Task: estimate the DD-PBE0 on HSE06 geometries result for a beryllium–silicon defect pair (Be_Ga–Si_Ga) in monoclinic Ga2O3 (charge +1, spin 1/2, on the Ga site with 4 O at a mean 1.84 Å and the Ga site with 4 O at a mean 1.84 Å, about Cs symmetry, nucleus: Ga with 6 O at 1.90 to 2.06 Å, 2.06 Å from the atom with the most spin, mean of 2 alike).
Answer: ⁶⁹Ga nuclear quadrupole coupling eQV_zz/h -18.9 MHz and spin density integrated over the atom's Voronoi cell -0.006 electrons

Task: estimate the HSE06 hybrid DFT result for an aluminum–lithium defect pair (Al_Ga–Li_Ga) in GaN (charge 0, spin 1, about C1 symmetry, nucleus: Ga with 4 N at 1.93 to 1.95 Å, 1.95 Å from the atom with the most spin, the lower in isotropic coupling's size of 2 such).
Answer: ⁶⁹Ga nuclear quadrupole coupling eQV_zz/h 13.1 MHz, asymmetry parameter η 0.20, spin density integrated over the atom's Voronoi cell -0.005 electrons, spin-up minus spin-down s occupation in the atom's PAW sphere -0.006 electrons, p contribution to the site's PAW-sphere spin magnetisation -0.009 electrons and d contribution to the site's PAW-sphere spin magnetisation 0.009 electrons

Task: estimate the PBEsol on HSE06 geometries result for a carbon–gallium defect pair (C_Si–Ga_Si) in 4H-SiC (4H polytype, charge 0, spin 1/2, on the hexagonal site of Si and the quasi-cubic site of Si, about Cs symmetry, nucleus: Ga with 4 C at 1.97 to 2.20 Å, part of the defect, 2.2 Å from the atom with the most spin).
Answer: ⁶⁹Ga nuclear quadrupole coupling eQV_zz/h 44.0 MHz and spin density integrated over the atom's Voronoi cell 0.041 electrons

Task: estimate the DD-PBE0 on HSE06 geometries result for Ga on Ti's site next to Ga on Ti's site in rutile TiO2 [P42/mnm] (charge -1, spin 1/2, about C2 symmetry, nucleus: Ga with 6 O at 1.93 to 2.04 Å, part of the defect, 2.04 Å from the atom with the most spin, mean of 2 alike) (remark: this charge is never the stable one).
Answer: ⁶⁹Ga nuclear quadrupole coupling eQV_zz/h -10.5 MHz and spin density integrated over the atom's Voronoi cell -0.006 electrons

Task: estimate the PBEsol on HSE06 geometries result for a gallium–nitrogen defect pair (Ga_Mg–N_O) in MgO (charge -1, spin 1/2, about C4v symmetry, nucleus: Ga with 1 N at 1.90 Å and 4 O at 2.22 Å, part of the defect and with the most spin) (remark: this charge is never the stable one).
Answer: ⁶⁹Ga nuclear quadrupole coupling eQV_zz/h -54.5 MHz and spin density integrated over the atom's Voronoi cell 0.312 electrons